Computed values

r2SCAN and r2SCAN+rVV10 run on BaGa2Se2S2 in Cccm, no. 66 finished: static relative permittivity = 8.8